Computed values

Q: What does HSE06 on r2SCAN geometries give for an O atom (bonded to 4 Zn; 3.57 Å from the defect) at interstitial H (charge -1; as H on metal; nearest metals Zn at 1.6 Å, Zn at 1.8 Å, Zn at 3.0 Å, Zn at 3.0 Å and Zn at 3.2 Å) in amorphous oxide of Ga and Zn in the atomic ratio 1:5 (remark: such values missed their lab check; a learned potential made the glass; usually not the lowest form at this charge)?
A: The quadrupole coupling C_Q of ¹⁷O is 2.63 MHz.

Task: estimate the LAK on r2SCAN geometries result for an O atom (bonded to 3 Ga; 2.63 Å from the defect) at an O vacancy holding one H (charge +1; as H on metal; the missing O was bonded to 3 Ga; nearest metals Ga at 1.7 Å, Ga at 2.1 Å, Ga at 2.2 Å, Ga at 3.4 Å and Ga at 3.6 Å) in amorphous oxide of In and Ga in the atomic ratio 1:5 (remark: such values missed their lab check; a learned potential made the glass; the structure isn't a minimum in HSE06).
Answer: quadrupole coupling C_Q of ¹⁷O 5.39 MHz

Task: estimate the HSE06 on r2SCAN geometries result for an O atom (bonded to 3 Ga and 1 Zn; 3.49 Å from the defect) at an O vacancy holding two H (charge +2; as one H on metal and a hydroxyl; the missing O was bonded to 3 Ga and 1 Zn; nearest metals Ga at 1.8 Å, Ga at 2.0 Å, Ga at 2.4 Å, Zn at 2.7 Å and Ga at 3.5 Å) in amorphous In-Ga-Zn-O (In:Ga:Zn = 1:4:1) (remark: such values missed their lab check; a learned potential made the glass).
Answer: quadrupole coupling C_Q of ¹⁷O -3.43 MHz

Task: estimate the HSE06 on r2SCAN geometries result for an O atom (bonded to 1 Ga and 3 Zn; 3.03 Å from the defect) at an O vacancy (charge +2; the missing O was bonded to 2 Ga and 1 Zn; nearest metals Zn at 1.8 Å, Ga at 2.0 Å, Ga at 2.4 Å, Ga at 3.0 Å and Zn at 3.2 Å) in amorphous oxide of Ga and Zn in the atomic ratio 1:1 (remark: such values missed their lab check; a learned potential made the glass).
Answer: quadrupole coupling C_Q of ¹⁷O 3.94 MHz